Within r2SCAN+rVV10, monoclinic C11H14N2O4S (space group P2_1, no. 4) is found to have a 2p-projected electron count per C site in the occupied bands of 2.8, a mean energy of the filled carbon 2p states measured from the valence band edge of -5.41 eV, a 1s-projected electron count per H site in the occupied bands of 0.6, a mean energy of the filled hydrogen 1s states measured from the valence band edge of -6.47 eV, a 2p-projected electron count per O site in the occupied bands of 4.6 and a mean energy of the filled oxygen 2p states measured from the valence band edge of -4.52 eV.

rhombohedral SnTaV3O12 (space group R3c, no. 161) was studied in r2SCAN meta-GGA, where its 5s-projected electron count per Sn site in the occupied bands equals 0.5, its mean energy of the filled tin 5s states measured from the valence band edge equals -6.54 eV, its 5p-projected electron count per Sn site in the occupied bands equals 0.8, its mean energy of the filled tin 5p states measured from the valence band edge equals -4.20 eV, its 5d-projected electron count per Ta site in the occupied bands equals 2.2 and its mean energy of the filled tantalum 5d states measured from the valence band edge equals -3.68 eV.

C6H7O3F (space group P1) was studied in r2SCAN+rVV10, where its 2p-projected electron count per F site in the occupied bands equals 5.3 and its mean energy of the filled fluorine 2p states measured from the valence band edge equals -5.04 eV.

Within r2SCAN meta-GGA, VWMo (space group Amm2) is found to have a 3d-projected electron count per V site in the occupied bands of 3.9, a centroid of the occupied V 3d PDOS (E_F = 0) of -1.63 eV, a 5d-projected electron count per W site in the occupied bands of 5.0, a centroid of the occupied W 5d PDOS (E_F = 0) of -2.56 eV, a 4d-projected electron count per Mo site in the occupied bands of 5.3 and a centroid of the occupied Mo 4d PDOS (E_F = 0) of -2.56 eV.

Ba4La2RuSbO12 (space group C2/m) was studied in r2SCAN meta-GGA, where its 4d-projected electron count per Ru site in the occupied bands equals 5.5, its mean energy of the filled ruthenium 4d states measured from the valence band edge equals -3.89 eV, its 5s-projected electron count per Sb site in the occupied bands equals 0.7, its mean energy of the filled antimony 5s states measured from the valence band edge equals -7.44 eV, its 5p-projected electron count per Sb site in the occupied bands equals 1.1 and its mean energy of the filled antimony 5p states measured from the valence band edge equals -4.33 eV.

tetragonal Zr2CuAs3 (space group P-4m2, no. 115) was studied in r2SCAN meta-GGA, where its 4p-projected electron count per As site in the occupied bands equals 3.7 and its centroid of the occupied As 4p PDOS (E_F = 0) equals -2.92 eV.

Within r2SCAN meta-GGA, LaPd4Zn2Al (space group R-3m) is found to have a 5d-projected electron count per La site in the occupied bands of 2.1, a centroid of the occupied La 5d PDOS (E_F = 0) of -2.11 eV, a 4f-projected electron count per La site in the occupied bands of 0.2, a centroid of the occupied La 4f PDOS (E_F = 0) of -1.93 eV, a 4d-projected electron count per Pd site in the occupied bands of 9.4 and a centroid of the occupied Pd 4d PDOS (E_F = 0) of -3.44 eV.

ludwigite-type Ni5SnO4(BO3)2 (space group Pnma, no. 62) was studied in r2SCAN+U, where its 3d-projected electron count per Ni site in the occupied bands equals 8.2, its mean energy of the filled nickel 3d states measured from the valence band edge equals -2.75 eV, its 5s-projected electron count per Sn site in the occupied bands equals 0.6, its mean energy of the filled tin 5s states measured from the valence band edge equals -7.12 eV, its 5p-projected electron count per Sn site in the occupied bands equals 0.9 and its mean energy of the filled tin 5p states measured from the valence band edge equals -5.10 eV.

monoclinic YSbS3 (space group P2_1/m, no. 11) was studied in r2SCAN+rVV10, where its 4d-projected electron count per Y site in the occupied bands equals 1.7, its 5s-projected electron count per Sb site in the occupied bands equals 1.8, its mean energy of the filled antimony 5s states measured from the valence band edge equals -8.44 eV, its 5p-projected electron count per Sb site in the occupied bands equals 2.4, its 3p-projected electron count per S site in the occupied bands equals 4.7 and its mean energy of the filled sulfur 3p states measured from the valence band edge equals -2.78 eV.

Within r2SCAN+U, monoclinic Na2CuF4 (space group P2_1/c, no. 14) is found to have a 3d-projected electron count per Cu site in the occupied bands of 9.1, a mean energy of the filled copper 3d states measured from the valence band edge of -2.69 eV, a 2p-projected electron count per F site in the occupied bands of 5.8 and a mean energy of the filled fluorine 2p states measured from the valence band edge of -2.69 eV.

Within r2SCAN+rVV10, triclinic C20H40CuN6O6 (space group P-1, no. 2) is found to have a 2p-projected electron count per N site in the occupied bands of 3.1, a mean energy of the filled nitrogen 2p states measured from the valence band edge of -6.69 eV, a 1s-projected electron count per H site in the occupied bands of 0.7, a mean energy of the filled hydrogen 1s states measured from the valence band edge of -5.90 eV, a 3d-projected electron count per Cu site in the occupied bands of 9.4 and a mean energy of the filled copper 3d states measured from the valence band edge of -2.33 eV.

triclinic K9Eu3Si12O32F2 (space group P-1, no. 2) was studied in r2SCAN meta-GGA, where its 3p-projected electron count per Si site in the occupied bands equals 0.9, its mean energy of the filled silicon 3p states measured from the valence band edge equals -5.02 eV, its 2p-projected electron count per O site in the occupied bands equals 5.1, its mean energy of the filled oxygen 2p states measured from the valence band edge equals -3.07 eV, its 2p-projected electron count per F site in the occupied bands equals 5.8 and its mean energy of the filled fluorine 2p states measured from the valence band edge equals -1.48 eV.

Within r2SCAN+rVV10, trigonal WMoSe3S (space group P3m1, no. 156) is found to have a 5d-projected electron count per W site in the occupied bands of 4.9, a mean energy of the filled tungsten 5d states measured from the valence band edge of -3.57 eV, a 4d-projected electron count per Mo site in the occupied bands of 5.2, a mean energy of the filled molybdenum 4d states measured from the valence band edge of -3.00 eV, a 4p-projected electron count per Se site in the occupied bands of 4.2 and a mean energy of the filled selenium 4p states measured from the valence band edge of -3.57 eV.

Within r2SCAN meta-GGA, MnCo5 (space group C2/m) is found to have a 3d-projected electron count per Mn site in the occupied bands of 5.8, a centroid of the occupied Mn 3d PDOS (E_F = 0) of -2.35 eV, a 3d-projected electron count per Co site in the occupied bands of 7.7 and a centroid of the occupied Co 3d PDOS (E_F = 0) of -3.10 eV.

orthorhombic Pd2RuSe2 (space group Ibam, no. 72) was studied in r2SCAN meta-GGA, where its 4d-projected electron count per Pd site in the occupied bands equals 9.2, its centroid of the occupied Pd 4d PDOS (E_F = 0) equals -2.77 eV, its 4d-projected electron count per Ru site in the occupied bands equals 7.2, its centroid of the occupied Ru 4d PDOS (E_F = 0) equals -2.89 eV, its 4p-projected electron count per Se site in the occupied bands equals 4.2 and its centroid of the occupied Se 4p PDOS (E_F = 0) equals -4.93 eV.

Within r2SCAN meta-GGA, TlBi2PuO8 (space group C2/m) is found to have a 6p-projected electron count per Bi site in the occupied bands of 1.2, a mean energy of the filled bismuth 6p states measured from the valence band edge of -4.25 eV, a 6d-projected electron count per Pu site in the occupied bands of 1.6, a mean energy of the filled plutonium 6d states measured from the valence band edge of -4.40 eV, a 5f-projected electron count per Pu site in the occupied bands of 4.8 and a mean energy of the filled plutonium 5f states measured from the valence band edge of -2.66 eV.